Calculated properties

DFT-r2SCAN predicts that BaCu2F8 (I-4) has a conduction-band effective mass parallel to the ab plane of 15 m_e.